Compound; Space group; System; Theory; Remark; E_vac − E_CBM [eV]
hafnium silicate(1 1 0) slab; F-43m, no. 216; slab thickness = 5.8 Å; PBE; -; 4.52
AlGaTeSe; -; sheet; HSEsol; doubtful; 3.46
AlBN2(11-20) slab; R3m, no. 160; slab thickness = 5.7 Å; HSE06@PBE; -; 2.26
ordered Cd0.5Hg0.5Te(1 0 0) slab; Pmn2_1, no. 31; slab thickness = 6.9 Å; TPSS; -; 3.68